First-principles data

We ran r2SCANh on orthorhombic LaMoN₃ (Pna2₁) and found that its formation energy from the elements is -1.1 eV per atom.

When TiRuS3 (P6322) is calculated with r2SCAN+rVV10, the formation energy from the elements is -1.0 eV per atom.

When rhombohedral LiPb₅MnTa₆S₁₃ (R3m) is calculated with r2SCAN, the formation energy from the elements is -1.1 eV per atom.

We ran r2SCAN on TbOsO4 (P21/c) and found that its formation energy from the elements is -2.4 eV per atom.